Ta<sub>5</sub>Mn<sub>3</sub> (P4/mmm) by vdW-DF-C09 → DOS near E<sub>F</sub> (about ±0.2 eV) 0.376 states/eV per atom
NbRu<sub>2</sub>Mg (Fm-3m) by HSE12 → DOS near E<sub>F</sub> (about ±0.2 eV) 0.488 states/eV per atom, Fermi velocity averaged over the Fermi surface 6.048 10⁵ m/s
BaLaBiZrO6 (R3) by DFT-PBEsol → directionally averaged hole effective mass (harmonic mean) 1.706 m0, median of the energy distribution of optical transitions 6.844 eV
YRu (R-3m) by DFT-HSE06 → volume per atom 20 Å3/atom
NiAs-type NbS (P63/mmc), started as NiAs type by DFT-r2SCAN → DOS near E<sub>F</sub> (about ±0.2 eV) 0.657 states/eV per atom, Fermi velocity averaged over the Fermi surface 5.362 10⁵ m/s, G<sub>H</sub> 105.8 GPa, Young's modulus E in the Hill approximation 267.1 GPa, C<sub>11</sub> 265.8 GPa, C<sub>12</sub> 131.0 GPa
V<sub>6</sub>NiGe (Pm-3) by SevenNet-l3i5 (machine-learned potential) → isotropic aggregate V<sub>P</sub> 5.896 km/s, transverse wave speed c<sub>T</sub> in a polycrystalline solid 2.497 km/s, elastic Debye temperature θ<sub>D</sub> 355.9 K
Ba2Ag4Sn3As (P-4m2) by DFT-r2SCAN → D<sub>calc</sub> 7.219 g cm⁻³, average distance from each atom to its closest neighbor 2.964 angstrom, unit-cell parameter a 4.837 angstrom, c-axis length 11.18 angstrom, mean distance between the arsenic site and the 4 closest atoms 2.788 angstrom
C10H8BI2N2 (P-1) by r²SCAN+D3(BJ) (remark: without LO-TO splitting) → maximum zone-center phonon frequency (no LO-TO splitting) 3211 cm^-1
CdAg<sub>4</sub>As<sub>2</sub> (R-3m), constrained to the MgAg<sub>4</sub>As<sub>2</sub> lattice by DFT-HSE06 → DOS near E<sub>F</sub> (about ±0.2 eV) 0.111 states/eV per atom
Pt5Rh2Al7 (Cmmm) by BEEF-vdW → DOS near E<sub>F</sub> (about ±0.4 eV) 0.422 states/eV per atom
Nd<sub>2</sub>Ni<sub>4</sub>AlSi<sub>3</sub> (P-4m2) by DFT-PBEsol → net magnetic moment μ 0.7 μB/atom
Sr<sub>2</sub>Bi<sub>2</sub>O<sub>2</sub>Se<sub>3</sub> (C2/m), biaxial ε<sub>∥</sub> = -3%, (001) plane by DFT-r2SCAN → directionally averaged hole effective mass (harmonic mean) 0.406 m0, strain-induced change in total energy 15.01 meV atom⁻¹, mean in-plane stress σ<sub>∥</sub> (positive = tensile) -3.292 GPa
PbSnMgTe<sub>3</sub> (Imm2), biaxial ε<sub>∥</sub> = +3%, (100) plane by DFT-HSE06 → calculated minimum direct band gap 1.222 eV, strain-induced change in total energy 13.57 meV atom⁻¹, mean in-plane stress σ<sub>∥</sub> (positive = tensile) 2.215 GPa
Mg<sub>2</sub>CdZnO<sub>4</sub> (P3m1), biaxial ε<sub>∥</sub> = -1.2%, (0001) plane by PET-MAD-S 1.6 (machine-learned potential) → strain-induced change in total energy 1.981 meV atom⁻¹, mean in-plane stress σ<sub>∥</sub> (positive = tensile) -2.098 GPa
WCrO<sub>6</sub>, two-dimensional (2D) nanosheet, constrained to the WMoO<sub>6</sub> lattice by DFT-PBEsol (remark: doubtful) → VBM depth below vacuum 8.9 eV
TaTi<sub>2</sub>S<sub>2</sub>Se<sub>4</sub> (Cm), biaxial ε<sub>∥</sub> = -1.5%, (001) plane by r²SCAN+rVV10+SOC → DOS near E<sub>F</sub> (about ±0.2 eV) 0.396 states/eV per atom